DFT results

* amorphous indium gallium oxide with an atomic In:Ga ratio of 1:2, O atom (bonded to 3 Ga; 3.45 Å from the defect) at an O vacancy (charge 0; the missing O was bonded to 3 Ga; nearest metals Ga at 1.5 Å, In at 2.2 Å, Ga at 2.8 Å, Ga at 2.9 Å and Ga at 3.4 Å): r2SCAN meta-GGA (remark: such values missed their lab check; a learned potential made the glass) C_Q (e²qQ/h) of ¹⁷O 5.42 MHz, quadrupole asymmetry parameter η 0.38
* amorphous multicomponent oxide with In, Ga and Zn cations in a mole ratio of 4:1:1, O atom (bonded to 2 In and 1 Ga; 3.02 Å from the defect) at an O vacancy holding two H (charge +2; as one H on metal and a hydroxyl; the missing O was bonded to 3 In and 1 Zn; nearest metals In at 2.1 Å, In at 2.3 Å, Zn at 2.3 Å, In at 2.6 Å and Ga at 3.3 Å): r2SCAN meta-GGA (remark: such values missed their lab check; a learned potential made the glass) C_Q (e²qQ/h) of ¹⁷O 4.79 MHz, quadrupole asymmetry parameter η 0.30
* amorphous multicomponent oxide with In, Ga and Zn cations in a mole ratio of 10:1:1, O atom (bonded to 4 In at 2.10 to 2.44 Å), sample 7, generated by quenching, no defect introduced: LAK on r2SCAN geometries (remark: such values missed their lab check; a learned potential made the glass) C_Q (e²qQ/h) of ¹⁷O -1.75 MHz
* amorphous multicomponent oxide with In, Ga and Zn cations in a mole ratio of 2:3:1, O atom (bonded to 1 In, 1 Ga and 1 Zn at 1.84 to 2.04 Å), sample 7, generated by quenching, no defect introduced: LAK on r2SCAN geometries (remark: such values missed their lab check; a learned potential made the glass) C_Q (e²qQ/h) of ¹⁷O 4.18 MHz
* amorphous multicomponent oxide with In, Ga and Zn cations in a mole ratio of 3:1:1, O atom (bonded to 2 In, 1 Ga and 1 Zn at 1.80 to 2.26 Å), sample 5, generated by quenching, no defect introduced: LAK on r2SCAN geometries (remark: such values missed their lab check; a learned potential made the glass) C_Q (e²qQ/h) of ¹⁷O -2.04 MHz
* amorphous In-Ga-Zn oxide (In:Ga:Zn = 1:4:1), O atom (bonded to 2 Ga and 1 Zn; 3.05 Å from the defect) at interstitial H (charge +1; as a hydroxyl; nearest metals Zn at 2.5 Å, Ga at 2.5 Å, Ga at 2.6 Å, Zn at 2.6 Å and Ga at 2.7 Å): HSE06 on r2SCAN geometries (remark: such values missed their lab check; a learned potential made the glass) C_Q (e²qQ/h) of ¹⁷O 5.94 MHz
* amorphous In2O3, O atom (bonded to 4 In; 2.34 Å from the defect) at interstitial H (charge -1; as a hydroxyl; nearest metals In at 2.6 Å, In at 2.7 Å, In at 2.8 Å, In at 2.8 Å and In at 2.9 Å): HSE06 on r2SCAN geometries (remark: such values missed their lab check; a learned potential made the glass; metals trap two of the electrons, and in HSE06 such forms are almost never as stable as charge +1; includes a lasting rearrangement of the glass) C_Q (e²qQ/h) of ¹⁷O 1.96 MHz
* amorphous form of Ga2O3, O atom (bonded to 3 Ga; 3.39 Å from the defect) at interstitial H (charge -1; as a hydroxyl; nearest metals Ga at 2.4 Å, Ga at 2.5 Å, Ga at 2.8 Å, Ga at 3.0 Å and Ga at 3.0 Å): HSE06 on r2SCAN geometries (remark: such values missed their lab check; a learned potential made the glass; metals trap two of the electrons; includes a lasting rearrangement of the glass) C_Q (e²qQ/h) of ¹⁷O 5.06 MHz
* amorphous multicomponent oxide with In, Ga and Zn cations in a mole ratio of 1:3:2, O atom (bonded to 2 In and 1 Ga; 3.83 Å from the defect) at an O vacancy (charge +2; the missing O was bonded to 1 In, 1 Ga and 2 Zn; nearest metals Ga at 2.0 Å, Zn at 2.1 Å, Zn at 2.5 Å, In at 2.7 Å and Ga at 3.5 Å): LAK on r2SCAN geometries (remark: such values missed their lab check; a learned potential made the glass; includes a lasting rearrangement of the glass) C_Q (e²qQ/h) of ¹⁷O 4.06 MHz
* amorphous indium zinc oxide with an atomic In:Zn ratio of 2:1, O atom (bonded to 3 In and 1 Zn; 3.82 Å from the defect) at an O vacancy with one H 2.8 Å away (charge -1; as H on metal; the missing O was bonded to 3 In; the metals nearest to the vacant site are In at 1.4 Å, Zn at 2.0 Å, Zn at 2.4 Å, In at 2.5 Å and Zn at 3.2 Å): LAK on r2SCAN geometries (remark: such values missed their lab check; a learned potential made the glass; the structure isn't a minimum in HSE06; it may ionize in a larger cell; metals trap two of the electrons, and in HSE06 such forms are almost never as stable as charge +1) C_Q (e²qQ/h) of ¹⁷O 1.30 MHz
* amorphous multicomponent oxide with In, Ga and Zn cations in a mole ratio of 2:1:2, O atom (bonded to 2 Ga and 2 Zn; 3.93 Å from the defect) at an O vacancy with one H 2.3 Å away (charge -1; as H on metal; the missing O was bonded to 2 In and 1 Zn; the metals nearest to the vacant site are In at 1.6 Å, In at 1.8 Å, Zn at 2.3 Å, Zn at 2.8 Å and Zn at 3.3 Å): LAK on r2SCAN geometries (remark: such values missed their lab check; a learned potential made the glass; metals trap two of the electrons, and in HSE06 such forms are almost never as stable as charge +1) C_Q (e²qQ/h) of ¹⁷O 1.52 MHz
* amorphous gallium zinc oxide with an atomic Ga:Zn ratio of 5:1, O atom (bonded to 2 Ga and 2 Zn; 3.28 Å from the defect) at an O vacancy holding one H (charge +1; as H on metal; the missing O was bonded to 3 Ga; nearest metals Ga at 1.8 Å, Ga at 2.3 Å, Ga at 3.1 Å, Zn at 3.1 Å and Ga at 3.5 Å): HSE06 on r2SCAN geometries (remark: such values missed their lab check; a learned potential made the glass) C_Q (e²qQ/h) of ¹⁷O -2.50 MHz
* amorphous Ga-Zn oxide (Ga:Zn = 2:1), O atom (bonded to 2 Ga and 2 Zn; 2.72 Å from the defect) at an O vacancy (charge 0; the missing O was bonded to 2 Ga and 1 Zn; nearest metals Ga at 1.5 Å, Ga at 1.5 Å, Zn at 2.3 Å, Ga at 2.9 Å and Ga at 3.3 Å): HSE06 on r2SCAN geometries (remark: such values missed their lab check; a learned potential made the glass) C_Q (e²qQ/h) of ¹⁷O 3.78 MHz
* amorphous indium zinc oxide with an atomic In:Zn ratio of 5:1, O atom (bonded to 3 In and 1 Zn at 2.01 to 2.24 Å), sample 4, generated by quenching, no defect introduced: LAK on r2SCAN geometries (remark: such values missed their lab check; a learned potential made the glass) C_Q (e²qQ/h) of ¹⁷O 2.45 MHz
* amorphous In-Ga-Zn oxide (In:Ga:Zn = 1:2:1), O atom (neighbours Ga at 1.77 Å (which has 3 O), Zn at 1.98 Å (4 O), In at 2.10 Å (5 O); 3.03 Å from the defect) at an O vacancy (charge 0; the missing O was bonded to 1 In and 2 Ga; nearest metals Ga at 1.6 Å, In at 1.9 Å, Ga at 2.4 Å, Zn at 2.8 Å and In at 3.6 Å): r2SCAN meta-GGA (remark: such values missed their lab check; a learned potential made the glass) C_Q (e²qQ/h) of ¹⁷O 5.91 MHz, quadrupole asymmetry parameter η 0.57
* amorphous indium zinc oxide with an atomic In:Zn ratio of 1:1, O atom (bonded to 3 In and 1 Zn; 3.54 Å from the defect) at interstitial H (charge -1; as a hydroxyl; nearest metals Zn at 2.3 Å, Zn at 2.5 Å, In at 2.8 Å, Zn at 3.3 Å and In at 3.3 Å): r2SCAN meta-GGA (remark: such values missed their lab check; a learned potential made the glass; it may ionize in a larger cell; metals trap two of the electrons, and in HSE06 such forms are almost never as stable as charge +1) C_Q (e²qQ/h) of ¹⁷O 1.24 MHz, quadrupole asymmetry parameter η 0.26
* amorphous InGaZnO4 of low density (4.75 g/cm³), O atom (bonded to 2 In and 2 Zn; 3.70 Å from the defect) at interstitial H (charge +1; as a hydroxyl; nearest metals Ga at 2.4 Å, Zn at 2.6 Å, In at 2.7 Å, Ga at 3.2 Å and Zn at 3.3 Å): r2SCAN meta-GGA (remark: such values missed their lab check; a learned potential made the glass; includes a lasting rearrangement of the glass) C_Q (e²qQ/h) of ¹⁷O 2.15 MHz, quadrupole asymmetry parameter η 0.52
* amorphous indium gallium oxide with an atomic In:Ga ratio of 2:1, O atom (bonded to 3 In and 1 Ga; 2.94 Å from the defect) at an O vacancy with one H 2.6 Å away (charge -1; as H on metal; the missing O was bonded to 3 In and 1 Ga; the metals nearest to the vacant site are In at 1.7 Å, Ga at 2.2 Å, In at 2.2 Å, Ga at 2.5 Å and Ga at 3.5 Å): HSE06 on r2SCAN geometries (remark: such values missed their lab check; a learned potential made the glass; metals trap two of the electrons, and in HSE06 such forms are almost never as stable as charge +1) C_Q (e²qQ/h) of ¹⁷O 2.93 MHz
* amorphous multicomponent oxide with In, Ga and Zn cations in a mole ratio of 5:1:3, O atom (bonded to 1 In, 1 Ga and 1 Zn; 3.04 Å from the defect) at an O vacancy (charge 0; the missing O was bonded to 4 In; nearest metals In at 1.8 Å, In at 1.9 Å, In at 1.9 Å, In at 3.6 Å and In at 3.7 Å): LAK on r2SCAN geometries (remark: such values missed their lab check; a learned potential made the glass) C_Q (e²qQ/h) of ¹⁷O -4.55 MHz
* amorphous indium gallium oxide with an atomic In:Ga ratio of 1:5, O atom (bonded to 1 In and 2 Ga at 1.81 to 2.38 Å), sample 3, generated by quenching, no defect introduced: LAK on r2SCAN geometries (remark: such values missed their lab check; a learned potential made the glass) C_Q (e²qQ/h) of ¹⁷O 4.88 MHz
* amorphous indium gallium oxide with an atomic In:Ga ratio of 1:1, O atom (bonded to 3 In and 1 Ga at 1.90 to 2.29 Å), sample 8, generated by quenching, no defect introduced: r2SCAN with semicore states (remark: such values missed their lab check; a learned potential made the glass) C_Q (e²qQ/h) of ¹⁷O 2.31 MHz
* amorphous gallium zinc oxide with an atomic Ga:Zn ratio of 1:5, O atom (bonded to 4 Zn; 3.78 Å from the defect) (the lower in coupling of 2 such) at interstitial H (charge -1; as a hydroxyl; nearest metals Zn at 2.3 Å, Zn at 2.4 Å, Zn at 2.6 Å, Ga at 2.6 Å and Zn at 2.6 Å): r2SCAN meta-GGA (remark: such values missed their lab check; a learned potential made the glass; metals trap two of the electrons, and in HSE06 such forms are almost never as stable as charge +1; includes a lasting rearrangement of the glass) C_Q (e²qQ/h) of ¹⁷O -0.98 MHz, quadrupole asymmetry parameter η 0.43
* amorphous In-Ga-Zn oxide (In:Ga:Zn = 2:1:3), O atom (bonded to 1 In and 2 Ga; 3.00 Å from the defect) at an O vacancy holding two H (charge 0; as two H on metals; the missing O was bonded to 1 Ga and 3 Zn; nearest metals Zn at 1.9 Å, Zn at 2.0 Å, Zn at 2.5 Å, Ga at 3.2 Å and Zn at 3.3 Å): r2SCAN meta-GGA (remark: such values missed their lab check; a learned potential made the glass) C_Q (e²qQ/h) of ¹⁷O 5.27 MHz, quadrupole asymmetry parameter η 0.39
* amorphous gallium zinc oxide with an atomic Ga:Zn ratio of 1:2, O atom (bonded to 1 Ga and 2 Zn; 3.22 Å from the defect) at interstitial H (charge -1; as H on metal; nearest metals Zn at 1.6 Å, Ga at 2.9 Å, Zn at 3.0 Å, Zn at 3.2 Å and Ga at 3.4 Å): LAK on r2SCAN geometries (remark: such values missed their lab check; a learned potential made the glass; usually not the lowest form at this charge) C_Q (e²qQ/h) of ¹⁷O 3.75 MHz
* amorphous In-Ga-Zn oxide (In:Ga:Zn = 3:2:1), O atom (bonded to 3 In; 2.99 Å from the defect) at an O vacancy (charge +2; the missing O was bonded to 4 In; nearest metals In at 2.3 Å, In at 2.5 Å, In at 2.6 Å, In at 2.9 Å and In at 3.2 Å): LAK on r2SCAN geometries (remark: such values missed their lab check; a learned potential made the glass; the sign means little, as η is near 1) C_Q (e²qQ/h) of ¹⁷O 4.60 MHz
* amorphous multicomponent oxide with In, Ga and Zn cations in a mole ratio of 1:1:2, O atom (bonded to 1 Ga and 3 Zn; 3.17 Å from the defect) at an O vacancy (charge +2; the missing O was bonded to 1 Ga and 3 Zn; nearest metals Zn at 2.1 Å, Zn at 2.3 Å, Ga at 2.9 Å, Zn at 2.9 Å and Zn at 3.4 Å): HSE06 on r2SCAN geometries (remark: such values missed their lab check; a learned potential made the glass) C_Q (e²qQ/h) of ¹⁷O 3.95 MHz
* amorphous indium zinc oxide with an atomic In:Zn ratio of 1:3, O atom (bonded to 2 In and 2 Zn at 1.92 to 2.23 Å), sample 7, generated by quenching, no defect introduced: LAK on r2SCAN geometries (remark: such values missed their lab check; a learned potential made the glass) C_Q (e²qQ/h) of ¹⁷O -1.68 MHz
* amorphous multicomponent oxide with In, Ga and Zn cations in a mole ratio of 1:3:6, O atom (neighbours Zn at 1.91 Å (which has 4 O), In at 2.09 Å (5 O), In at 2.10 Å (5 O); 1.72 Å from the defect) at an O vacancy (charge +2; the missing O was bonded to 3 In and 1 Zn; nearest metals Zn at 2.4 Å, In at 2.4 Å, In at 2.5 Å, In at 2.7 Å and In at 2.9 Å): r2SCAN meta-GGA (remark: such values missed their lab check; a learned potential made the glass; includes a lasting rearrangement of the glass) C_Q (e²qQ/h) of ¹⁷O 5.04 MHz, quadrupole asymmetry parameter η 0.17
* amorphous multicomponent oxide with In, Ga and Zn cations in a mole ratio of 5:1:6, O atom (bonded to 1 In and 3 Zn; 3.09 Å from the defect) at two interstitial H from a split H2 (charge 0; as one H on metal and a hydroxyl; the metals nearest to either H are Zn at 1.7 Å, Zn at 1.8 Å, In at 2.7 Å, Zn at 2.7 Å and Zn at 2.7 Å): HSE06 on r2SCAN geometries (remark: such values missed their lab check; a learned potential made the glass; the sign means little, as η is near 1) C_Q (e²qQ/h) of ¹⁷O 2.96 MHz
* amorphous indium zinc oxide with an atomic In:Zn ratio of 1:5, O atom (bonded to 4 Zn at 1.96 to 2.03 Å), sample 5, generated by quenching, no defect introduced: LAK on r2SCAN geometries (remark: such values missed their lab check; a learned potential made the glass) C_Q (e²qQ/h) of ¹⁷O 2.32 MHz
* amorphous indium zinc oxide with an atomic In:Zn ratio of 1:2, O atom (bonded to 2 In and 2 Zn; 3.43 Å from the defect) at an O vacancy holding two H (charge 0; as two H on metals; the missing O was bonded to 2 In and 1 Zn; nearest metals Zn at 1.8 Å, In at 1.9 Å, In at 2.4 Å, In at 3.1 Å and Zn at 3.6 Å): HSE06 on r2SCAN geometries (remark: such values missed their lab check; a learned potential made the glass) C_Q (e²qQ/h) of ¹⁷O 1.66 MHz
* amorphous multicomponent oxide with In, Ga and Zn cations in a mole ratio of 1:1:4, O atom (bonded to 1 In and 2 Zn; 3.01 Å from the defect) at an O vacancy holding one H (charge +1; as H on metal; the missing O was bonded to 1 In, 1 Ga and 2 Zn; nearest metals Ga at 1.8 Å, Zn at 2.0 Å, In at 2.5 Å, Zn at 2.6 Å and Ga at 3.2 Å): r2SCAN meta-GGA (remark: such values missed their lab check; a learned potential made the glass) C_Q (e²qQ/h) of ¹⁷O 5.65 MHz, quadrupole asymmetry parameter η 0.61